{"compound": "TiC", "space_group": "Fm-3m", "system": "oxygen diffusing interstitially, at the rate-limiting saddle point for three-dimensional migration, O adjacent to 4 C and 4 Ti, while at equilibrium O replaces one C and pushes it off its site", "method": "r2SCAN meta-GGA", "remark": "rough, from a coarse k-mesh", "relaxation volume [Å3]": 9.3}
{"compound": "4H-SiC", "system": "As_{Si}–C_{i} center, lowest-energy structure taken separately for each charge", "method": "r2SCAN meta-GGA", "remark": "the spin is unsure; the pair may not be bound; not checked against measurements", "relaxation volume ΔV_rel of the +1 charge state, Fermi energy at the valence band edge [Å3]": 15.5, "relaxation volume of the defect with charge +1, electron chemical potential at the CBM [Å3]": 15.9, "gradient of formation energy against tensile biaxial strain, (001) plane, charge +1, p-type limit (EF at VBM) [meV/%]": -456, "lowest slope of formation energy vs. tensile strain among defect orientations, uniaxial stress along [100], charge +1, Fermi level at the valence band maximum [meV/%]": -234, "upper limit over orientations of the formation energy vs. tensile strain slope, uniaxial stress along [100], charge +1, Fermi energy at the valence band edge [meV/%]": -79}
{"compound": "rutile GeO2", "space_group": "P4_2/mnm", "system": "Br_{i}, in the lowest-lying minimum on its diffusion path", "method": "HSE06 hybrid DFT", "remark": "a rival form or path lies close; not checked against measurements", "relaxation volume ΔV_rel of the -1 charge state, Fermi energy at the valence band edge [Å3]": 24.9, "relaxation volume of the defect with charge -1, electron chemical potential at the CBM [Å3]": 16.5}
{"compound": "beta-Si3N4", "space_group": "P6_3/m", "system": "Fe_{Si}, lowest-energy structure taken separately for each charge", "method": "DD-r2SCAN", "remark": "not checked against measurements", "relaxation volume ΔV_rel of the -2 charge state, Fermi energy at the valence band edge [Å3]": 10.6, "relaxation volume of the defect with charge -2, electron chemical potential at the CBM [Å3]": 6.1}
{"compound": "α-Al2O3", "space_group": "R-3c", "system": "Re on Al's site, in its lowest form at each charge", "method": "DD-r2SCAN", "remark": "not checked against measurements", "relaxation volume ΔV_rel of the -1 charge state, Fermi energy at the valence band edge [Å3]": 10.3, "relaxation volume of the defect with charge -1, electron chemical potential at the CBM [Å3]": 2.2}
{"compound": "zinc-blende GaP", "space_group": "F-43m", "system": "Cd on Ga's site next to interstitial H, in its lowest form at each charge", "method": "r2SCAN meta-GGA", "remark": "the pair may not be bound; not checked against measurements", "relaxation volume ΔV_rel of the -2 charge state, Fermi energy at the valence band edge [Å3]": 12.3, "relaxation volume of the defect with charge -2, electron chemical potential at the CBM [Å3]": 18.4, "minimum dE_f/dε over defect orientations for biaxial tensile strain in the (001) plane, q = -2, EF at the VBM [meV/%]": -79, "largest (most positive) strain derivative of the formation energy among defect orientations, (001) biaxial tension, charge state -2, Fermi level at the valence band maximum [meV/%]": -77, "lowest slope of formation energy vs. tensile strain among defect orientations, uniaxial stress along [110], charge -2, Fermi level at the valence band maximum [meV/%]": -47, "upper limit over orientations of the formation energy vs. tensile strain slope, uniaxial stress along [110], charge -2, Fermi energy at the valence band edge [meV/%]": -30}
{"compound": "Hf", "space_group": "P6_3/mmc", "system": "boron diffusing interstitially, (001) in-plane diffusion, highest-lying saddle configuration, boron neighboured by 6 Hf", "method": "r2SCAN meta-GGA", "remark": "rough, from a coarse k-mesh", "relaxation volume [Å3]": 9.8}
{"compound": "ferroelectric orthorhombic HfO2", "system": "Al_{Hf}–Y_{Hf} center, lowest-energy structure taken separately for each charge", "method": "HSE06 hybrid DFT", "remark": "not checked against measurements", "relaxation volume in charge state 0 [Å3]": 6.7, "strain derivative of the formation energy in charge state 0 under tensile biaxial strain in the (001) plane [meV/%]": -87, "strain derivative of the defect formation energy under uniaxial tension along [100], charge state 0 [meV/%]": 3}
{"compound": "α-quartz SiO2", "space_group": "P3_221", "system": "Ge_{Si}–Cu_{i} center, lowest-energy structure taken separately for each charge", "method": "HSE06 hybrid DFT", "remark": "not checked against measurements", "relaxation volume ΔV_rel of the +1 charge state, Fermi energy at the valence band edge [Å3]": 11.2, "relaxation volume of the defect with charge +1, electron chemical potential at the CBM [Å3]": 28.0, "gradient of formation energy against tensile biaxial strain, (001) plane, charge +1, p-type limit (EF at VBM) [meV/%]": -52, "lowest slope of formation energy vs. tensile strain among defect orientations, uniaxial stress along [100], charge +1, Fermi level at the valence band maximum [meV/%]": -37, "upper limit over orientations of the formation energy vs. tensile strain slope, uniaxial stress along [100], charge +1, Fermi energy at the valence band edge [meV/%]": -17}
{"compound": "cubic Y2O3", "space_group": "Ia-3", "system": "S_{i}, in the lowest-lying minimum on its diffusion path", "method": "r2SCAN meta-GGA", "remark": "not checked against measurements", "relaxation volume ΔV_rel of the +2 charge state, Fermi energy at the valence band edge [Å3]": 15.6, "relaxation volume of the defect with charge +2, electron chemical potential at the CBM [Å3]": 24.3}
{"compound": "hafnon (HfSiO4)", "system": "Ni_{i}, in the lowest-lying minimum on its diffusion path", "method": "r2SCAN meta-GGA", "remark": "not checked against measurements", "relaxation volume in charge state 0 [Å3]": 6.8}
{"compound": "zinc-blende Si0.5Ge0.5", "space_group": "F-43m", "system": "Nb_{Si}, alloy with ordered site occupancies, energetically preferred defect structure taken separately for each charge", "method": "DD-r2SCAN", "remark": "not checked against measurements", "relaxation volume in charge state 0 [Å3]": 11.0, "lowest (most negative or least positive) strain derivative of the formation energy among defect orientations, (001) biaxial tension, q = 0 [meV/%]": -92, "largest (most positive or least negative) strain derivative of the formation energy among defect orientations, (001) biaxial tension, q = 0 [meV/%]": -47, "dE_f/dε for uniaxial stress ∥ [110] (ε > 0 in tension, q = 0, min. over orientations) [meV/%]": -45, "highest slope of formation energy vs. tensile strain among defect orientations, uniaxial stress along [110], charge 0 [meV/%]": -23}
{"compound": "fluorite CaF2", "system": "Li_{Ca}–V_{Ca} center, in the lowest-lying minimum on its diffusion path", "method": "r2SCAN meta-GGA", "remark": "the pair may not be bound; an unsure charge correction; not checked against measurements", "relaxation volume ΔV_rel of the -3 charge state, Fermi energy at the valence band edge [Å3]": 22.3, "relaxation volume of the defect with charge -3, electron chemical potential at the CBM [Å3]": -10.0}
{"compound": "cubic InP", "space_group": "F-43m", "system": "Sb_{i}, in the lowest-lying minimum on its diffusion path", "method": "GGA-PBEsol", "remark": "a rival form or path lies close; the same calculation in r2SCAN missed its lab check", "relaxation volume ΔV_rel of the +3 charge state, Fermi energy at the valence band edge [Å3]": 40.8, "relaxation volume of the defect with charge +3, electron chemical potential at the CBM [Å3]": 79.3}
{"compound": "β-Ga2O3", "system": "Cl_{O}–Mg_{Ga} center, lowest-energy structure taken separately for each charge", "method": "HSE06 hybrid DFT", "remark": "not checked against measurements", "relaxation volume in charge state 0 [Å3]": 11.9, "strain derivative of the formation energy in charge state 0 under tensile biaxial strain in the (001) plane [meV/%]": -146, "strain derivative of the defect formation energy under uniaxial tension along [100], charge state 0 [meV/%]": -27}
{"compound": "baddeleyite (ZrO2)", "system": "F_{O}–La_{Zr} center, lowest-energy structure taken separately for each charge", "method": "r2SCAN meta-GGA", "remark": "not checked against measurements", "relaxation volume in charge state 0 [Å3]": 13.9, "strain derivative of the formation energy in charge state 0 under tensile biaxial strain in the (001) plane [meV/%]": -245, "strain derivative of the defect formation energy under uniaxial tension along [100], charge state 0 [meV/%]": -82}
{"compound": "zircon-type ZrSiO4", "system": "In_{i}, in the lowest-lying minimum on its diffusion path", "method": "r2SCAN meta-GGA", "remark": "not checked against measurements", "relaxation volume ΔV_rel of the +1 charge state, Fermi energy at the valence band edge [Å3]": 19.0, "relaxation volume of the defect with charge +1, electron chemical potential at the CBM [Å3]": 23.4}
{"compound": "rutile SnO2", "system": "In_{Sn}–Sb_{Sn} center, lowest-energy structure taken separately for each charge", "method": "HSEsol", "remark": "not checked against measurements", "relaxation volume in charge state 0 [Å3]": 1.1, "strain derivative of the formation energy in charge state 0 under tensile biaxial strain in the (001) plane [meV/%]": -13, "strain derivative of the defect formation energy under uniaxial tension along [100], charge state 0 [meV/%]": -3}
{"compound": "diamond cubic Si", "system": "Te_{Si}–N_{i} center, lowest-energy structure taken separately for each charge", "method": "r2SCAN meta-GGA", "relaxation volume ΔV_rel of the +1 charge state, Fermi energy at the valence band edge [Å3]": 22.2, "relaxation volume of the defect with charge +1, electron chemical potential at the CBM [Å3]": 19.4, "minimum dE_f/dε over defect orientations for biaxial tensile strain in the (001) plane, q = +1, EF at the VBM [meV/%]": -198, "largest (most positive) strain derivative of the formation energy among defect orientations, (001) biaxial tension, charge state +1, Fermi level at the valence band maximum [meV/%]": -113, "lowest slope of formation energy vs. tensile strain among defect orientations, uniaxial stress along [110], charge +1, Fermi level at the valence band maximum [meV/%]": -146, "upper limit over orientations of the formation energy vs. tensile strain slope, uniaxial stress along [110], charge +1, Fermi energy at the valence band edge [meV/%]": -21}
{"compound": "sinoite (Si2N2O)", "system": "vanadium interstitial, in the lowest-lying minimum on its diffusion path", "method": "r2SCAN meta-GGA", "remark": "a rival form or path lies close; not checked against measurements", "relaxation volume ΔV_rel of the +2 charge state, Fermi energy at the valence band edge [Å3]": -9.8, "relaxation volume of the defect with charge +2, electron chemical potential at the CBM [Å3]": 11.5}
{"compound": "zinc-blende CdTe", "space_group": "F-43m", "system": "vacancy of Cd next to a vacancy of Cd, in its lowest form at each charge", "method": "r2SCAN meta-GGA", "remark": "the pair may not be bound; not checked against measurements", "relaxation volume ΔV_rel of the -3 charge state, Fermi energy at the valence band edge [Å3]": -52.3, "relaxation volume of the defect with charge -3, electron chemical potential at the CBM [Å3]": -90.6, "minimum dE_f/dε over defect orientations for biaxial tensile strain in the (001) plane, q = -3, EF at the VBM [meV/%]": 81, "largest (most positive) strain derivative of the formation energy among defect orientations, (001) biaxial tension, charge state -3, Fermi level at the valence band maximum [meV/%]": 96, "lowest slope of formation energy vs. tensile strain among defect orientations, uniaxial stress along [110], charge -3, Fermi level at the valence band maximum [meV/%]": 33, "upper limit over orientations of the formation energy vs. tensile strain slope, uniaxial stress along [110], charge -3, Fermi energy at the valence band edge [meV/%]": 64}
{"compound": "cubic Sc2O3", "space_group": "Ia-3", "system": "N_{O}–V_{O} center, lowest-energy structure taken separately for each charge", "method": "r2SCAN meta-GGA", "remark": "not checked against measurements", "relaxation volume ΔV_rel of the +1 charge state, Fermi energy at the valence band edge [Å3]": 3.8, "relaxation volume of the defect with charge +1, electron chemical potential at the CBM [Å3]": 5.1, "minimum dE_f/dε over defect orientations for biaxial tensile strain in the (001) plane, q = +1, EF at the VBM [meV/%]": -64, "largest (most positive) strain derivative of the formation energy among defect orientations, (001) biaxial tension, charge state +1, Fermi level at the valence band maximum [meV/%]": -17, "lowest slope of formation energy vs. tensile strain among defect orientations, uniaxial stress along [110], charge +1, Fermi level at the valence band maximum [meV/%]": -45, "upper limit over orientations of the formation energy vs. tensile strain slope, uniaxial stress along [110], charge +1, Fermi energy at the valence band edge [meV/%]": 33}
{"compound": "ZB GaAs", "system": "Te_{As}–V_{Ga} center, lowest-energy structure taken separately for each charge", "method": "r2SCAN meta-GGA", "remark": "the spin is unsure", "relaxation volume in charge state 0 [Å3]": -3.3, "lowest (most negative or least positive) strain derivative of the formation energy among defect orientations, (001) biaxial tension, q = 0 [meV/%]": 17, "largest (most positive or least negative) strain derivative of the formation energy among defect orientations, (001) biaxial tension, q = 0 [meV/%]": 17, "dE_f/dε for uniaxial stress ∥ [110] (ε > 0 in tension, q = 0, min. over orientations) [meV/%]": -8, "highest slope of formation energy vs. tensile strain among defect orientations, uniaxial stress along [110], charge 0 [meV/%]": 25}
{"compound": "Al3Li", "space_group": "Pm-3m", "system": "Cl_{i}", "method": "r2SCAN meta-GGA", "defect relaxation volume (216-site supercell) [Å3]": 27.6, "distance from the point-defect atom to the closest lithium atom [Å]": 2.09}
{"compound": "BN", "space_group": "F-43m", "system": "C on B's site next to C on N's site, in its lowest form at each charge", "method": "r2SCAN meta-GGA", "remark": "not checked against measurements", "relaxation volume ΔV_rel of the +1 charge state, Fermi energy at the valence band edge [Å3]": 0.6, "relaxation volume of the defect with charge +1, electron chemical potential at the CBM [Å3]": 1.1, "minimum dE_f/dε over defect orientations for biaxial tensile strain in the (001) plane, q = +1, EF at the VBM [meV/%]": -56, "largest (most positive) strain derivative of the formation energy among defect orientations, (001) biaxial tension, charge state +1, Fermi level at the valence band maximum [meV/%]": -5, "lowest slope of formation energy vs. tensile strain among defect orientations, uniaxial stress along [110], charge +1, Fermi level at the valence band maximum [meV/%]": -33, "upper limit over orientations of the formation energy vs. tensile strain slope, uniaxial stress along [110], charge +1, Fermi energy at the valence band edge [meV/%]": 12}
{"compound": "hexagonal La2O3", "space_group": "P-3m1", "system": "Hf_{La}–Sr_{La} center, lowest-energy structure taken separately for each charge", "method": "r2SCAN meta-GGA", "remark": "not checked against measurements", "relaxation volume in charge state 0 [Å3]": -1.1, "strain derivative of the formation energy in charge state 0 under tensile biaxial strain in the (001) plane [meV/%]": 129, "dE_f/dε for uniaxial stress ∥ [100] (ε > 0 in tension, q = 0, min. over orientations) [meV/%]": 18, "highest slope of formation energy vs. tensile strain among defect orientations, uniaxial stress along [100], charge 0 [meV/%]": 35}
{"compound": "diamond (C)", "system": "Mg_{C}–O_{C} center, lowest-energy structure taken separately for each charge", "method": "HSE06 hybrid DFT", "relaxation volume ΔV_rel of the -2 charge state, Fermi energy at the valence band edge [Å3]": 12.3, "relaxation volume of the defect with charge -2, electron chemical potential at the CBM [Å3]": 10.6, "minimum dE_f/dε over defect orientations for biaxial tensile strain in the (001) plane, q = -2, EF at the VBM [meV/%]": -769, "largest (most positive) strain derivative of the formation energy among defect orientations, (001) biaxial tension, charge state -2, Fermi level at the valence band maximum [meV/%]": -376, "lowest slope of formation energy vs. tensile strain among defect orientations, uniaxial stress along [110], charge -2, Fermi level at the valence band maximum [meV/%]": -465, "upper limit over orientations of the formation energy vs. tensile strain slope, uniaxial stress along [110], charge -2, Fermi energy at the valence band edge [meV/%]": -148}
{"compound": "wurtzite GaN", "space_group": "P63mc", "system": "Mn on Ga's site next to a vacancy of N, in its lowest form at each charge", "method": "r2SCAN meta-GGA", "remark": "not checked against measurements", "relaxation volume in charge state 0 [Å3]": -1.3, "strain derivative of the formation energy in charge state 0 under tensile biaxial strain in the (001) plane [meV/%]": 33, "strain derivative of the defect formation energy under uniaxial tension along [100], charge state 0 [meV/%]": 11}
{"compound": "HfZrO4", "space_group": "Pc", "system": "C on O's site next to Sr on Hf's site, an ordered alloy, in its lowest form at each charge", "method": "DD-r2SCAN", "remark": "not checked against measurements", "relaxation volume ΔV_rel of the -2 charge state, Fermi energy at the valence band edge [Å3]": 18.3, "relaxation volume of the defect with charge -2, electron chemical potential at the CBM [Å3]": 14.0, "gradient of formation energy against tensile biaxial strain, (001) plane, charge -2, p-type limit (EF at VBM) [meV/%]": -227, "formation energy change per unit tensile strain under [100] uniaxial stress, q = -2, EF at the valence band maximum [meV/%]": -72}
{"compound": "zincite (ZnO)", "system": "Ag_{Zn}–Sn_{Zn} center, lowest-energy structure taken separately for each charge", "method": "r2SCAN meta-GGA", "remark": "not checked against measurements", "relaxation volume ΔV_rel of the +2 charge state, Fermi energy at the valence band edge [Å3]": 19.8, "relaxation volume of the defect with charge +2, electron chemical potential at the CBM [Å3]": 23.1, "gradient of formation energy against tensile biaxial strain, (001) plane, charge +2, p-type limit (EF at VBM) [meV/%]": -263, "lowest slope of formation energy vs. tensile strain among defect orientations, uniaxial stress along [100], charge +2, Fermi level at the valence band maximum [meV/%]": -100, "upper limit over orientations of the formation energy vs. tensile strain slope, uniaxial stress along [100], charge +2, Fermi energy at the valence band edge [meV/%]": -53}
{"compound": "VN", "space_group": "P-6m2", "system": "F_{i}, lowest-energy site, F coordinated by 3 V and 6 N", "method": "r2SCAN meta-GGA", "remark": "rough, from a coarse k-mesh", "relaxation volume [Å3]": 10.2}
{"compound": "bixbyite In2O3", "space_group": "Ia-3", "system": "C_{O}–Ti_{In} center, lowest-energy structure taken separately for each charge", "method": "r2SCAN meta-GGA", "remark": "not checked against measurements", "relaxation volume ΔV_rel of the +1 charge state, Fermi energy at the valence band edge [Å3]": -2.6, "relaxation volume of the defect with charge +1, electron chemical potential at the CBM [Å3]": 2.8, "minimum dE_f/dε over defect orientations for biaxial tensile strain in the (001) plane, q = +1, EF at the VBM [meV/%]": -27, "largest (most positive) strain derivative of the formation energy among defect orientations, (001) biaxial tension, charge state +1, Fermi level at the valence band maximum [meV/%]": 96, "lowest slope of formation energy vs. tensile strain among defect orientations, uniaxial stress along [110], charge +1, Fermi level at the valence band maximum [meV/%]": -25, "upper limit over orientations of the formation energy vs. tensile strain slope, uniaxial stress along [110], charge +1, Fermi energy at the valence band edge [meV/%]": 58}